Computed values

Crystal, Symmetry, System, Functional, Remark, Result, expt.
NiScSb, "F-43m, no. 216", in the LuNiSb lattice, DFT (PBEsol), -, avg. NN distance rNN 2.674 Å; mean distance d_avg of the 4 nearest atoms from the Sc site 2.674 Å, -
chalcopyrite CdSiAs2, -, -, HSEsol, -, calculated smallest valence-to-conduction band gap at the same k-point 1.412 eV, "band gap = 1.6 eV (chalcopyrite, 298 K)"
luzonite-type Ga3InP4, -, -, GFN1-xTB (tight binding), -, volume 23 Å^3/atom, -
VPBr, -, "sheet, +1% biaxial strain in its plane", DFT-LDA, doubtful: the smearing may have much effect on the result, largest atomic spin magnetic moment 0.000 Bohr magnetons, -
WTiO5, "I4mm, no. 107", -, PET-MAD-S 1.6 (machine-learned potential), -, lowest optical-branch frequency at the BZ center (negative for an imaginary mode) -176.7 cm⁻¹, -
AlGaS3, "Cc, no. 9", +0.75% isotropic strain within the (001) plane, r2SCAN meta-GGA, -, volume 22 Å^3/atom, -
Al2Cr3TiC2, "P3m1, no. 156", +2% [11-20] uniaxial strain, DFT (PBEsol), -, volume 12 Å^3/atom, -
Ga2InP3, "P3m1, no. 156", +1% isotropic strain within the (0001) plane, HSE06@PBE, -, calculated smallest valence-to-conduction band gap at the same k-point 1.742 eV, -
BAl5As6, "Pmm2, no. 25", -, GFN1-xTB (tight binding), -, Voigt–Reuss–Hill shear modulus 31.98 GPa; VRH Young's modulus 84.09 GPa; polycrystalline Poisson's ratio ν (Hill average) 0.315; Vickers hardness (empirical model) 4.829 GPa; longitudinal wave velocity of the polycrystalline aggregate 5.366 km s⁻¹; transverse acoustic velocity vT in polycrystalline form 2.791 km s⁻¹, -
bcc Pt, -, -, revPBE, -, mean density of states in a window of roughly ±0.2 eV centred on EF 1.015 states/eV per atom; mean Fermi speed 6.561 10⁵ m/s, -
PbCu2SiO4, "Pmmm, no. 47", -, r2SCAN meta-GGA, doubtful: it includes the strain energy of another functional's geometry, heat of formation -1.0 eV/atom, -
Hg2BaP2, "I4/mmm, no. 139", -, PET-MAD-S 1.6 (machine-learned potential), -, lowest optical-branch frequency at the BZ center (negative for an imaginary mode) 35.54 cm⁻¹, -